Relaxed structures from a DFT study of atomic H adsorbed on Si-terminated PtSi(011) (axes b < a < c) precovered with 5.1 F per nm²

They can include metastable forms and reference structures, such as a clean host or a free molecule. Learned potentials proposed many of the starting structures, and made any amorphous part.

A slab (F8HPt48Si48), relaxed in rev-vdW-DF2 with the first 48 atoms held:
105
Lattice="13.2958 0 0 -5.9615 11.8844 0 0 0 22.5" pbc="T T F"
Si 6.135 1.099 6
Si 12.101 1.52 6
Si 1.321 4.07 6
Si 7.286 4.491 6
Si -3.494 7.041 6
Si 2.472 7.462 6
Si 4.988 10.012 6
Si -2.342 10.433 6
Pt 3.877 0.831 6.859
Pt 8.06 2.352 6.859
Pt -0.938 3.802 6.859
Pt 3.245 5.323 6.859
Pt 7.544 6.773 6.859
Pt -1.569 8.294 6.859
Pt 2.729 9.744 6.859
Pt 6.912 11.265 6.859
Pt 10.164 0.376 7.21
Pt 1.167 1.826 7.21
Pt 5.35 3.347 7.21
Pt 9.648 4.797 7.21
Pt 0.535 6.318 7.21
Pt 4.834 7.768 7.21
Pt -4.279 9.289 7.21
Pt 0.019 10.739 7.21
Si 7.906 0.108 8.069
Si 10.422 2.658 8.069
Si 3.091 3.079 8.069
Si 5.607 5.629 8.069
Si -1.723 6.051 8.069
Si 0.793 8.601 8.069
Si 6.758 9.022 8.069
Si -4.021 11.572 8.069
Si 4.608 0.151 9.099
Si 7.124 2.701 9.099
Si -0.206 3.122 9.099
Si 2.31 5.672 9.099
Si 8.275 6.093 9.099
Si -2.505 8.643 9.099
Si 3.461 9.065 9.099
Si 5.977 11.615 9.099
Pt 0.567 0.984 9.958
Pt 4.866 2.433 9.958
Pt 9.049 3.955 9.958
Pt 0.051 5.405 9.958
Pt 4.234 6.926 9.958
Pt 8.533 8.376 9.958
Pt -0.58 9.897 9.958
Pt 3.719 11.347 9.958
Pt 6.949 0.458 10.267
Pt 11.174 1.954 10.272
Pt 2.124 3.437 10.271
Pt 6.361 4.928 10.271
Pt -2.696 6.407 10.265
Pt 1.545 7.895 10.268
Pt 5.787 9.382 10.263
Pt -3.268 10.87 10.27
Si 2.851 1.296 11.078
Si 8.931 1.641 11.08
Si -1.968 4.266 11.078
Si 4.117 4.617 11.079
Si 6.518 7.242 11.08
Si -0.708 7.597 11.066
Si 1.724 10.197 11.137
Si 7.784 10.558 11.073
Si -0.468 1.208 12.291
Si 5.51 1.622 12.289
Si 8.018 4.18 12.293
Si 0.692 4.578 12.286
Si 3.193 7.161 12.285
Si 9.179 7.566 12.293
Si -1.605 10.135 12.281
Si 4.344 10.54 12.295
Pt 0.849 6.898 13.028
Pt 5.194 8.333 13.034
Pt 10.48 0.956 13.071
Pt 1.524 2.386 13.072
Pt 5.67 3.934 13.068
Pt 10.008 5.364 13.067
Pt -3.952 9.876 13.063
Pt 0.387 11.311 13.057
Pt 3.554 0.423 13.172
Pt 7.815 1.894 13.162
Pt -1.263 3.387 13.172
Pt 2.993 4.866 13.161
Pt 7.221 6.362 13.174
Pt -1.808 7.847 13.163
Pt 6.666 10.807 13.157
Pt 2.443 9.339 13.386
Si 1.286 0.145 14.104
Si 3.771 2.72 14.106
Si 9.767 3.118 14.102
Si -1.043 5.692 14.092
Si 4.95 6.086 14.088
Si 7.448 8.666 14.094
Si 0.129 9.088 14.1
Si 2.627 11.656 14.18
H 2.755 8.859 14.907
F 1.03 0.27 15.681
F 4.01 2.557 15.682
F 9.506 3.26 15.676
F -0.79 5.535 15.667
F 4.694 6.249 15.663
F 7.666 8.509 15.675
F -0.153 9.178 15.674
F 2.823 11.684 15.77

A slab (F8HPt48Si48), relaxed in rev-vdW-DF2 with the first 48 atoms held:
105
Lattice="13.2958 0 0 -5.9615 11.8844 0 0 0 22.5" pbc="T T F"
Si 6.135 1.099 6
Si 12.101 1.52 6
Si 1.321 4.07 6
Si 7.286 4.491 6
Si -3.494 7.041 6
Si 2.472 7.462 6
Si 4.988 10.012 6
Si -2.342 10.433 6
Pt 3.877 0.831 6.859
Pt 8.06 2.352 6.859
Pt -0.938 3.802 6.859
Pt 3.245 5.323 6.859
Pt 7.544 6.773 6.859
Pt -1.569 8.294 6.859
Pt 2.729 9.744 6.859
Pt 6.912 11.265 6.859
Pt 10.164 0.376 7.21
Pt 1.167 1.826 7.21
Pt 5.35 3.347 7.21
Pt 9.648 4.797 7.21
Pt 0.535 6.318 7.21
Pt 4.834 7.768 7.21
Pt -4.279 9.289 7.21
Pt 0.019 10.739 7.21
Si 7.906 0.108 8.069
Si 10.422 2.658 8.069
Si 3.091 3.079 8.069
Si 5.607 5.629 8.069
Si -1.723 6.051 8.069
Si 0.793 8.601 8.069
Si 6.758 9.022 8.069
Si -4.021 11.572 8.069
Si 4.608 0.151 9.099
Si 7.124 2.701 9.099
Si -0.206 3.122 9.099
Si 2.31 5.672 9.099
Si 8.275 6.093 9.099
Si -2.505 8.643 9.099
Si 3.461 9.065 9.099
Si 5.977 11.615 9.099
Pt 0.567 0.984 9.958
Pt 4.866 2.433 9.958
Pt 9.049 3.955 9.958
Pt 0.051 5.405 9.958
Pt 4.234 6.926 9.958
Pt 8.533 8.376 9.958
Pt -0.58 9.897 9.958
Pt 3.719 11.347 9.958
Pt 6.943 0.464 10.278
Pt 11.173 1.958 10.276
Pt 2.128 3.438 10.274
Pt 6.364 4.924 10.276
Pt -2.693 6.409 10.273
Pt 1.539 7.896 10.278
Pt 5.787 9.37 10.33
Pt -3.266 10.87 10.273
Si 2.854 1.293 11.081
Si 8.931 1.649 11.082
Si -1.964 4.268 11.083
Si 4.125 4.608 11.08
Si 6.538 7.23 11.069
Si -0.704 7.591 11.079
Si 1.704 10.203 11.104
Si 7.792 10.555 11.09
Si 3.204 7.126 12.242
Si 4.376 10.576 12.238
Si -0.455 1.215 12.293
Si 5.527 1.607 12.294
Si 8.023 4.193 12.297
Si 0.705 4.588 12.293
Si 9.182 7.566 12.298
Si -1.591 10.119 12.299
Pt 10.5 0.971 13.081
Pt 1.539 2.382 13.075
Pt 5.682 3.921 13.075
Pt 10.012 5.367 13.075
Pt 0.876 6.901 13.07
Pt -3.952 9.875 13.07
Pt 0.412 11.286 13.084
Pt 3.573 0.411 13.171
Pt 7.829 1.901 13.175
Pt -1.248 3.398 13.178
Pt 3.012 4.857 13.169
Pt 7.198 6.383 13.176
Pt -1.795 7.838 13.174
Pt 5.135 8.338 13.201
Pt 6.67 10.815 13.176
Pt 2.47 9.358 13.252
Si 1.304 0.147 14.112
Si 3.786 2.705 14.114
Si 9.782 3.131 14.118
Si -1.03 5.691 14.113
Si 4.96 6.04 14.142
Si 7.452 8.666 14.118
Si 0.179 9.051 14.126
Si 2.649 11.668 14.149
H 3.88 8.808 14.371
F 1.047 0.277 15.689
F 4.025 2.542 15.69
F 9.515 3.271 15.692
F -0.789 5.531 15.69
F 4.705 6.146 15.721
F 7.716 8.509 15.691
F -0.117 9.172 15.697
F 2.883 11.55 15.731

A slab (F8HPt48Si48), relaxed in rev-vdW-DF2 with the first 48 atoms held:
105
Lattice="13.2958 0 0 -5.9615 11.8844 0 0 0 22.5" pbc="T T F"
Si 6.135 1.099 6
Si 12.101 1.52 6
Si 1.321 4.07 6
Si 7.286 4.491 6
Si -3.494 7.041 6
Si 2.472 7.462 6
Si 4.988 10.012 6
Si -2.342 10.433 6
Pt 3.877 0.831 6.859
Pt 8.06 2.352 6.859
Pt -0.938 3.802 6.859
Pt 3.245 5.323 6.859
Pt 7.544 6.773 6.859
Pt -1.569 8.294 6.859
Pt 2.729 9.744 6.859
Pt 6.912 11.265 6.859
Pt 10.164 0.376 7.21
Pt 1.167 1.826 7.21
Pt 5.35 3.347 7.21
Pt 9.648 4.797 7.21
Pt 0.535 6.318 7.21
Pt 4.834 7.768 7.21
Pt -4.279 9.289 7.21
Pt 0.019 10.739 7.21
Si 7.906 0.108 8.069
Si 10.422 2.658 8.069
Si 3.091 3.079 8.069
Si 5.607 5.629 8.069
Si -1.723 6.051 8.069
Si 0.793 8.601 8.069
Si 6.758 9.022 8.069
Si -4.021 11.572 8.069
Si 4.608 0.151 9.099
Si 7.124 2.701 9.099
Si -0.206 3.122 9.099
Si 2.31 5.672 9.099
Si 8.275 6.093 9.099
Si -2.505 8.643 9.099
Si 3.461 9.065 9.099
Si 5.977 11.615 9.099
Pt 0.567 0.984 9.958
Pt 4.866 2.433 9.958
Pt 9.049 3.955 9.958
Pt 0.051 5.405 9.958
Pt 4.234 6.926 9.958
Pt 8.533 8.376 9.958
Pt -0.58 9.897 9.958
Pt 3.719 11.347 9.958
Pt 11.175 1.956 10.272
Pt 2.126 3.443 10.276
Pt 6.361 4.928 10.272
Pt -2.689 6.41 10.271
Pt 1.548 7.889 10.268
Pt 5.792 9.38 10.27
Pt -3.273 10.864 10.263
Pt 6.929 0.45 10.37
Si 2.845 1.295 11.063
Si 8.938 1.64 11.089
Si -1.96 4.268 11.079
Si 4.119 4.623 11.079
Si 6.522 7.238 11.081
Si -0.692 7.587 11.076
Si 1.737 10.191 11.057
Si 7.785 10.558 11.077
Si -0.451 1.207 12.292
Si 5.517 1.651 12.259
Si 8.04 4.203 12.291
Si 0.713 4.59 12.291
Si 3.224 7.152 12.29
Si 9.197 7.568 12.294
Si -1.59 10.128 12.281
Si 4.379 10.53 12.284
Pt 3.561 0.43 13.142
Pt 10.495 0.962 13.065
Pt 1.536 2.389 13.085
Pt 5.693 3.936 13.072
Pt 10.034 5.37 13.076
Pt 0.88 6.894 13.066
Pt 5.211 8.33 13.073
Pt -3.939 9.874 13.071
Pt 7.835 1.932 13.179
Pt -1.241 3.388 13.17
Pt 3.02 4.865 13.173
Pt 7.243 6.367 13.175
Pt -1.785 7.849 13.172
Pt 2.409 9.336 13.157
Pt 6.684 10.805 13.169
Pt 0.358 11.38 13.244
Si 1.301 0.143 14.106
Si 3.784 2.729 14.099
Si 9.795 3.129 14.111
Si -1.016 5.689 14.106
Si 4.976 6.096 14.113
Si 7.461 8.66 14.112
Si 0.177 9.028 14.127
Si 2.676 11.618 14.092
H -0.113 11.68 14.742
F 1.06 0.268 15.686
F 4.047 2.513 15.667
F 9.543 3.258 15.689
F -0.78 5.521 15.683
F 4.712 6.231 15.689
F 7.695 8.503 15.69
F -0.068 9.115 15.71
F 2.888 11.488 15.676

A slab (F8Pt48Si48), relaxed in rev-vdW-DF2 with the first 48 atoms held:
104
Lattice="13.2958 0 0 -5.9615 11.8844 0 0 0 22.5" pbc="T T F"
Si 6.135 1.099 6
Si 12.101 1.52 6
Si 1.321 4.07 6
Si 7.286 4.491 6
Si -3.494 7.041 6
Si 2.472 7.462 6
Si 4.988 10.012 6
Si -2.342 10.433 6
Pt 3.877 0.831 6.859
Pt 8.06 2.352 6.859
Pt -0.938 3.802 6.859
Pt 3.245 5.323 6.859
Pt 7.544 6.773 6.859
Pt -1.569 8.294 6.859
Pt 2.729 9.744 6.859
Pt 6.912 11.265 6.859
Pt 10.164 0.376 7.21
Pt 1.167 1.826 7.21
Pt 5.35 3.347 7.21
Pt 9.648 4.797 7.21
Pt 0.535 6.318 7.21
Pt 4.834 7.768 7.21
Pt -4.279 9.289 7.21
Pt 0.019 10.739 7.21
Si 7.906 0.108 8.069
Si 10.422 2.658 8.069
Si 3.091 3.079 8.069
Si 5.607 5.629 8.069
Si -1.723 6.051 8.069
Si 0.793 8.601 8.069
Si 6.758 9.022 8.069
Si -4.021 11.572 8.069
Si 4.608 0.151 9.099
Si 7.124 2.701 9.099
Si -0.206 3.122 9.099
Si 2.31 5.672 9.099
Si 8.275 6.093 9.099
Si -2.505 8.643 9.099
Si 3.461 9.065 9.099
Si 5.977 11.615 9.099
Pt 0.567 0.984 9.958
Pt 4.866 2.433 9.958
Pt 9.049 3.955 9.958
Pt 0.051 5.405 9.958
Pt 4.234 6.926 9.958
Pt 8.533 8.376 9.958
Pt -0.58 9.897 9.958
Pt 3.719 11.347 9.958
Pt 6.939 0.468 10.269
Pt 11.177 1.955 10.27
Pt 2.124 3.439 10.271
Pt 6.362 4.927 10.27
Pt -2.69 6.41 10.27
Pt 1.548 7.898 10.271
Pt 5.791 9.382 10.27
Pt -3.266 10.869 10.271
Si 2.851 1.296 11.079
Si 8.935 1.645 11.079
Si -1.963 4.267 11.079
Si 4.12 4.616 11.079
Si 6.519 7.238 11.079
Si -0.694 7.587 11.079
Si 1.704 10.209 11.079
Si 7.787 10.558 11.079
Si -0.454 1.208 12.29
Si 5.522 1.622 12.29
Si 8.028 4.179 12.29
Si 0.708 4.594 12.291
Si 3.213 7.15 12.29
Si 9.189 7.565 12.29
Si -1.601 10.121 12.29
Si 4.375 10.536 12.29
Pt 10.497 0.96 13.071
Pt 1.538 2.386 13.073
Pt 5.682 3.931 13.072
Pt 10.019 5.357 13.072
Pt 0.868 6.902 13.073
Pt 5.204 8.328 13.071
Pt -3.947 9.873 13.073
Pt 0.391 11.299 13.071
Pt 3.569 0.419 13.169
Pt 7.827 1.894 13.167
Pt -1.245 3.391 13.168
Pt 3.014 4.865 13.168
Pt 7.236 6.362 13.168
Pt -1.801 7.836 13.168
Pt 2.423 9.333 13.17
Pt 6.68 10.807 13.167
Si 1.302 0.147 14.106
Si 3.787 2.716 14.106
Si 9.783 3.118 14.105
Si -1.028 5.688 14.106
Si 4.969 6.089 14.106
Si 7.453 8.658 14.105
Si 0.155 9.06 14.106
Si 2.64 11.629 14.105
F 1.045 0.28 15.682
F 4.019 2.547 15.683
F 9.526 3.252 15.681
F -0.794 5.518 15.683
F 4.713 6.224 15.682
F 7.686 8.49 15.682
F -0.099 9.193 15.682
F 2.874 11.461 15.681
